First-principles data

Task: estimate the PBEsol result for a Cu_i[0] center in orthorhombic Na2MnCl4 in #55 (periodic cell with 28 atoms).
Answer: largest displacement magnitude among host-lattice atoms 0.534 Å

Q: What does PBEsol give for a (010) slab of monoclinic ordered Mg0.5Zn0.5O in #12 (d_slab = 7.6 Å) (remark: doubtful: it includes the strain energy of another functional's geometry)?
A: The surface energy is 1.94 J m-2.

Task: estimate the PBE result for an As_Ga[0] center (next to 4 P) in orthorhombic Ga2AlP2As in #44 (periodic cell with 30 atoms).
Answer: theoretical largest gap near E_F 0.597 eV and theoretical occupied-unoccupied gap 0.564 eV

Q: What does PBEsol give for Zr3NbN4 in Pm-3m (remark: doubtful: it includes the strain energy of another functional's geometry)?
A: The E_f is -1.76 eV/atom.

Q: What does r²SCAN+rVV10 give for a V_N[0] center (site 1 of 2) in orthorhombic ordered Sc0.5Al0.5N in #33 (periodic cell with 32 atoms)?
A: The theoretical largest gap near E_F is 1.605 eV and the theoretical occupied-unoccupied gap is 0.412 eV.

Q: What does rev-vdW-DF2 give for a neutral W-on-Se antisite (site 2 of 4) in W3MoSe8 in Pmm2 (24-atom cell, from the pure elements)?
A: The formation enthalpy is 5.69 eV.

Q: What does PBE+D3(BJ) give for a sheet of rhombohedral YZrCl2 in #160 (2-layer)?
A: The cleavage energy is 0.29 J m-2.

Task: estimate the PBE result for a (001) slab of pyrite copper disulfide (d_slab = 8.7 Å).
Answer: workfunction 5.18 eV

Q: What does PBEsol give for hexagonal Ti6BGa2 in #189?
A: The density of states N(E) averaged over approximately E_F ± 0.4 eV is 1.060 states/eV per atom.

Task: estimate the LDA result for As substituting for Si (next to 2 Ge, 4 Si, 3 Ti and 3 W) in W3Ti5Si6Ge2 in Pmm2 (16.7% As).
Answer: density of states N(E) averaged over approximately E_F ± 0.4 eV 0.535 states/eV per atom

Q: What does rev-vdW-DF2 give for the (0001) surface of beta-Sn3N4 in P63/m (6.9 Å film)?
A: The conduction band minimum below the vacuum level is 5.71 eV.

Q: What does PBEsol give for rhombohedral Mn3Fe4 in #166?
A: The density of states N(E) averaged over approximately E_F ± 0.4 eV is 1.251 states/eV per atom, the DOS spin polarization near E_F is 41.48 % and the largest local spin magnetic moment μ_spin is 1.977 μB.

Task: estimate the revTPSS result for a (001) slab of cotunnite-type calcium fluoride (d_slab = 13.9 Å).
Answer: conduction band minimum below the vacuum level 0.89 eV

Task: estimate the MACE-MPA-0 (machine-learned potential) result for a V_O[0] center (4-fold site) in monoclinic lutetium niobate in #13 (pure-element reservoirs, 24-atom supercell).
Answer: formation enthalpy 5.45 eV

Task: estimate the PBE+D3 result for monoclinic K2Na3Ag3Se4 in #8 (remark: doubtful).
Answer: m_h* (harmonic average over directions) 0.850 mₑ

Task: estimate the PBEsol+D3 result for a sheet of orthorhombic antimony selenide in #62 (1-layer).
Answer: conduction band minimum below the vacuum level 4.39 eV
In experiments on Sb2Se3 (Pnma), the electron affinity is 4.15 eV.